DFT (r2SCAN) run on ZB GaAs, Si_Ga–Zn_Ga, q = 0, point group Cs finished: mean Si–As distance over 4 neighbors of the defect Si atom in a 64-site cell with one k-point = 2.395 angstrom, total spin magnetic moment = 0 μB
hybrid DFT (HSE06) run on 2H-MoSe2, Sr_Mo center (remark: not converged with the cell's size) finished: 0–0 transition energy for hole capture starting from charge state -2 = 0.99 eV, d_FC (hole capture, initial charge state -2) = 0.02 eV, PL peak position for radiative hole capture by the -2 charge state = 0.97 eV, FWHM at 300 K of the luminescence from hole capture by a centre of charge -2 = 0.08 eV
a mean-field microkinetic model on optB88-vdW//rev-vdW-DF2 (worse than guessing on published processes) run on thermal ALD of rhodium on Rh(111) by successive exposures to Rh(N,N'-dimethylacetamidinate)(CO)2, NH3 and H2, doses: 10 Pa for 2 s then 100 Pa for 10 s then 100 Pa for 10 s, with 5 s purges, Me-amd: N,N'-dimethylacetamidinate (remark: this model missed its lab check; the model has no sink for the precursor's carbon, so any that stays limits growth; no growth of Rh; that may be false, as this functional puts deposition too far uphill) finished: net GPC (Rh, 100 °C) = 0.00 atoms/nm², net GPC (Rh, 200 °C) = 0.0097 atoms/nm²
ωB97M-V//ωB97X-D3(BJ) run on the gas-phase dissociation Ti(vinyl)(NMe2)3⁻ → Ti(vinyl)(NMe2)2 + NMe2⁻ (remark: not checked against measurements) finished: reaction energy for dissociation at 0 K = 3.45 eV
LAK on r²SCAN geometries run on amorphous In-Ga-Zn-O (In:Ga:Zn = 1:4:1), O atom (bonded to 3 Ga at 1.81 to 2.12 Å), quenched structure 6, no defects (remark: such values missed their lab check; a learned potential made the glass) finished: electric quadrupole coupling constant C_Q of the O-17 nucleus = 4.80 MHz
optB86b-vdW on r²SCAN geometries run on TiN (space group Fm-3m), Sc migration by the vacancy mechanism, on Ti's site, paired with a vacancy of Ti (remark: not checked against measurements) finished: solute–vacancy binding energy (positive = attractive) = 0.02 eV
hybrid DFT (HSE06) run on Re interstitial inside the layer of free-standing monolayer 2H-MoS2 (remark: the same atoms are lower as another defect; not checked against measurements) finished: binding energy of the free neutral atom to the sheet (positive if bound) = 1.52 eV
HISS run on interstitial Ga near the interface of amorphous Al2O3 on amorphous InGa3Zn2O8, 5.2 Å into the amorphous Al2O3 from interface 2, bonded to 4 O at charge +3, bonded to 1 O at charge +1 (remark: one site in one model; one charge is only metastable; the same calculation in HSE06 missed its lab check) finished: (+3/+2) charge transition level above the a-InGa3Zn2O8 VBM = 4.24 eV, (+3/+1) charge transition level above the a-InGa3Zn2O8 VBM = 4.03 eV, (+2/+1) charge transition level above the a-InGa3Zn2O8 VBM = 3.82 eV
LAK on r²SCAN geometries run on amorphous In-Ga-Zn-O (In:Ga:Zn = 4:1:1), Ga atom (bonded to 4 O; 3.99 Å from the defect) at an O vacancy holding one H (charge +1; as H on metal; the missing O was bonded to 4 In; nearest metals In at 2.1 Å, In at 2.3 Å, In at 2.5 Å, In at 2.6 Å and Ga at 3.3 Å) (remark: such values missed their lab check; a learned potential made the glass; the sign means little, as η is near 1) finished: ⁷¹Ga NMR quadrupolar coupling parameter C_Q = -7.3 MHz
hybrid DFT (HSE06) run on wurtzite GaN, Fe_Ga–V_N, ground-state configuration in each charge state (remark: not checked against measurements) finished: transition level ε(0/-1) measured from the VBM = 2.67 eV, linear pressure coefficient of ε(0/-1) − E_VBM = -18 meV/GPa, pressure coefficient of the depth of the (0/-1) charge transition level below the conduction band edge = 56 meV/GPa
DFT (r2SCAN) run on an extra Ge atom in amorphous SiO2 with one OH group to six Si, charge +1, Fermi level at mid-gap, mean over cells' lowest sites (remark: not checked against measurements; the glass is a bond-switching model) finished: insertion energy relative to bulk Ge = 2.54 eV, solution energy relative to an isolated Ge atom = -1.34 eV
DFT (r2SCAN) run on wurtzite AlN, Sr_Al center, spin-polarized, total moment 2 μB at charge state +1 and 1 μB at charge state 0 (remark: such barriers missed their lab check, and real ones can be far lower) finished: classical hole capture barrier at charge 0 from the configuration coordinate diagram = 0.01 eV, Marcus-theory energy barrier to hole capture, initial charge 0 = 0.01 eV
PBEsol on rescaled r²SCAN geometries run on orthorhombic Ni2Si (space group Pnma), freestanding 0.37-nm-thick (010)-oriented thin film, thickness of 2 atomic planes (remark: this method missed its lab check on elements' work functions) finished: work function Φ = 4.89 eV
PBEsol ΔSCF on r²SCAN+rVV10 geometries run on OH-terminated m-ZrO2(-111) (4.5 bridging OH nm⁻²), surface O atom (bonded to 3 Zr, and to Hf of the adsorbate; 1.0 Å below the adsorbate-free surface's top heavy atom; one of 2 alike) beside the adsorbed product of the step O-H* + O-Hf(NEtMe)3* → (O)2Hf(NEtMe)2* + HNEtMe (earlier: Hf(NEtMe)4 binds at O-H and loses NEtMe as HNEtMe), surface coverage 0.75 nm⁻² (remark: its lab check passed, but had no case like this; the product may have lower forms) finished: O 1s core ionization energy (relative to the vacuum level of the surface with no adsorbate, calibrated using one experimental peak) = 534.45 eV, O 1s BE shift from the substrate signal = -0.37 eV
DFT (r2SCAN) run on amorphous In-Zn oxide (In:Zn = 2:1), O atom (bonded to 2 In and 2 Zn; 3.93 Å from the defect) at an O vacancy holding one H (charge +1; as H on metal; the missing O was bonded to 3 In and 1 Zn; nearest metals In at 2.1 Å, Zn at 2.4 Å, In at 2.6 Å, In at 2.7 Å and In at 3.0 Å) (remark: such values missed their lab check; a learned potential made the glass; includes a lasting rearrangement of the glass) finished: electric quadrupole coupling constant C_Q of the O-17 nucleus = -4.00 MHz, EFG asymmetry parameter η = 0.21
DD-PBE0 on HSE06 geometries run on zinc blende GaP (space group F-43m), Ga_P center, charge 0, spin 1, about C3v symmetry, nucleus: Ga with 3 P at 2.33 to 2.36 Å and 1 Ga at 2.50 Å, 2.5 Å from the atom with the most spin, mean of 3 alike (remark: the ground state is unsure) finished: site spin magnetisation (Voronoi-cell integration) = 0.194 electrons
DFT (r2SCAN) run on alpha-quartz SiO2 (space group P3221), Al_Si–Sn_Si, spin-polarized, total moment 1 μB at charge state 0 and 0 μB at charge state -1 (remark: the pair isn't bound at some charges; from an extrapolated curve; such barriers missed their lab check, and real ones can be far lower) finished: classical hole capture barrier at charge -1 from the configuration coordinate diagram = 0.03 eV, Marcus-theory energy barrier to hole capture, initial charge -1 = 0.01 eV
DFT (r2SCAN) run on Ti substituting for Al at the coincidence interface of RuAl(110) with Ti-terminated TiN(111), one impurity atom per 1.64 nm², near-coincidence match of 13:21 surface cells, in-plane rotation 11.3°, misfit accommodated by straining TiN 1.7% and -1.2% (remark: this method missed its lab check; an idealized interface, with no sites tried inside the TiN; the conductor would break within itself first) finished: Rice-Wang strengthening energy per solute atom (positive = strengthening, negative = embrittling), solute remaining on the RuAl surface = -0.11 eV, areal change in work of separation caused by the solute (negative if embrittling), solute on the RuAl fracture surface = -0.01 J/m²
HSE06 ΔSCF run on amorphous Al2O3 film on amorphous InGaZnO4, In atom (bonded to 4 O at 2.11 to 2.21 Å; 2.6 Å from the defect's centre; 0.4 Å into the amorphous Al2O3 from the interface) at an O vacancy with added 2 F (charge 0; 2.3 Å into the amorphous Al2O3 from the interface) in a stack (remark: atoms' shifts narrowly missed their lab check; one small model of the interface; the band offset between the layers probably has the wrong sign) finished: ΔBE(In 3d) vs. the interior mean of defect-free amorphous InGaZnO4 = 0.65 eV
DFT (PBEsol) run on P on the Si sublattice at the (101) twin in C54 TiSi2, 1.24 solutes/nm², a < b < c setting (remark: not checked against measurements; the solute's site lies off the boundary plane) finished: segregation energy at the most favourable site relative to the corresponding bulk TiSi2 site, negative if bound = 0.08 eV
LAK on r²SCAN geometries run on amorphous Ga-Zn oxide (Ga:Zn = 1:1), Zn atom (bonded to 4 O and 1 H; to 5 O without the defect; 1.89 Å from the defect) at an O vacancy with one H 2.2 Å away (charge -1; as H on metal; the missing O was bonded to 1 Ga and 3 Zn; the metals nearest to the vacant site are Zn at 1.5 Å, Zn at 1.9 Å, Zn at 2.1 Å, Ga at 2.3 Å and Ga at 3.4 Å) (remark: such values missed their lab check; a learned potential made the glass; the structure isn't a minimum in HSE06; metals trap two of the electrons; the sign means little, as η is near 1) finished: zinc-67 quadrupolar coupling C_Q = -15.5 MHz
HSE06-D3(BJ)//r²SCAN+rVV10 run on SnO2(110) (rutile, fluorinated, F coverage 9.3 nm⁻²), reaction Sn* + 4 F* + 4 NH3(g) → Sn vacancy + Sn(NH2)4(g) + 4 HF(g) at a top Sn atom (originally bonded to 5 O and 1 F), A = 1.29 nm² per surface cell (remark: r2SCAN+rVV10 missed its lab check on which materials etch; sensitive to the slab's thickness) finished: overall reaction energy per atom removed = 7.64 eV
DFT (r2SCAN) run on hexagonal TaN (space group P-62m), ε polymorph, pulled along [10-10] with the five other stress components held at zero finished: true tensile stress σ at ε = 1% = 4.54 GPa, true tensile stress σ at ε = 2.5% = 11.0 GPa, true tensile stress σ at ε = 5% = 20.8 GPa, true tensile stress σ at ε = 7.5% = 29.4 GPa, true tensile stress σ at ε = 10% = 36.7 GPa, true tensile stress σ at ε = 12.5% = 42.6 GPa
LAK on r²SCAN geometries run on amorphous In-Ga-Zn-O (In:Ga:Zn = 2:1:2), O atom (bonded to 2 In and 2 Zn at 1.89 to 2.15 Å), quenched structure 6, no defects (remark: such values missed their lab check; a learned potential made the glass) finished: electric quadrupole coupling constant C_Q of the O-17 nucleus = 2.20 MHz